Computed values

- BaAu2Ga2 (I4/mmm), +2.25% uniaxial strain along [001]: HSE12 average DOS within approximately ±0.2 eV of the Fermi level 0.428 states/eV per atom, elastic strain energy 1.320 meV per atom, applied uniaxial stress (σ > 0 for tension) 0.763 GPa
- tetragonal ScPdIn5 (P4/mmm): DFT (LDA) average DOS within approximately ±0.2 eV of the Fermi level 0.389 states/eV per atom
- orthorhombic CrB (Cmcm), +1.5% shear strain between [001] and [010]: DFT-r2SCAN average DOS within approximately ±0.2 eV of the Fermi level 0.605 states/eV per atom, mean Fermi speed 3.609 10⁵ m/s, elastic strain energy 1.361 meV per atom, shear component of the stress tensor 3.575 GPa
- W8Hg (I4/mmm), +3.6% uniaxial strain along [001], other dimensions held: DFT-r2SCAN average DOS within approximately ±0.2 eV of the Fermi level 0.718 states/eV per atom, elastic strain energy 28.34 meV per atom, applied uniaxial stress (σ > 0 for tension) 14.82 GPa